Calculated properties

We ran DFT-r2SCAN on a (100) slab of NaH3ZnO3 [P42bc, no. 106] (d_slab = 10.7 Å) and found that its ionization energy is 5.8 eV.

When V3AlC2 [P63/mmc, no. 194] is calculated with DFT (LDA), the density of states within about 0.4 eV of the Fermi level is 0.521 states/eV per atom.

When Co3Ga2SnGe [C2/c] is calculated with DFT-r2SCAN, the mean distance from Ge to its 12 nearest neighbours is 2.700 Å and the mean distance from Sn to its 12 nearest neighbours is 2.743 Å.

We ran vdW-DF2 on Pd3PtNi4Sn8 [I4mm] (remark: doubtful: the cell and its end members may not have kept one structure) and found that its energy of mixing from PdNiSn2 and PtNiSn2 in the P4mm structure is -0.384 meV/atom.